We ran r2SCAN+rVV10 on Ni at the Au position in L11 AuCu (sublattice concentration 1/16) and found that its substitution energy is 0.1 eV. When S substituting for Te (4-fold site) in Nb3Sb2Te5 (I-43m) (1 in 20) is calculated with PBEsol, the substitution energy is -0.1 eV. We ran PET-OMAD-S (machine-learned potential) on Cd at the In position in Mg6PtIn2 (P31m) (sublattice concentration 1/12) and found that its substitution energy is 0.1 eV. When Rh substituting for Mg (4-fold site) in Mg3Nb6O11 (P-3m1) (1 in 6) is calculated with MACE-MPA-0 (machine-learned potential), the substitution energy is 6.0 eV. We ran HSE06 on Ta at the Ca position in CaGa4O7 (C2/c) (sublattice concentration 1/4) (remark: doubtful: it includes the strain energy of another functional's geometry) and found that its substitution energy is 6.3 eV. When Cu at the Ga position in Mo2GaC MAX phase (P63/mmc) (sublattice concentration 1/8) is calculated with PET-OMat-S (machine-learned potential), the substitution energy is 0.9 eV. When Bi at the Sn position (site 1 of 2) in Sn6AsTe3S2 (C2/m) (sublattice concentration 1/18) is calculated with PBEsol, the substitution energy is 0.1 eV. We ran r2SCAN+SOC on Ge at the Si position (4-fold site) in IrNiSi4 (R-3m) (sublattice concentration 1/16) and found that its substitution energy is 0.7 eV. We ran MACE-MPA-0 (machine-learned potential) on Ir at the Co position (next to 8 Co, 2 Nb and 2 W) in TiNbWCo9 (Amm2) (sublattice concentration 1/18) and found that its substitution energy is -0.3 eV. We ran r2SCAN+rVV10 on Rb at the Ba position (7-fold site) in Ba2MgAs2 (Cmc21) (sublattice concentration 1/12) and found that its substitution energy is 2.5 eV. When Si at the Al position in Ca2GaAl (Cmcm) (sublattice concentration 1/8) is calculated with PBEsol, the substitution energy is 0.0 eV. We ran PET-OMAD-S (machine-learned potential) on Sc substituting for Hf in HfRhPtAl (I-4m2) (1 in 8) and found that its substitution energy is -0.4 eV.